Computed values

When Hg2LiO4Sc [C2/m] is calculated with r2SCAN meta-GGA, the formation energy is -1.77 eV per atom. We ran r2SCAN+rVV10 on BrOSb [Pmn2_1] and found that its magnetic moment is 0.00 μ_B/atom. We ran r2SCAN+rVV10 with independent particles and HSE06's gap, at long wavelengths on AgAuCs3I5 [Cc] (gap: HSE06, wavelength: 1550, thickness: 500) and found that its long-wavelength refractive index (IPA) is 1.99 and its IPA birefringence Δn(0) in the static limit is 0.065. When MgZr [Pm-3m] is calculated with r2SCAN meta-GGA, the magnetic moment is 0.00 μ_B/atom.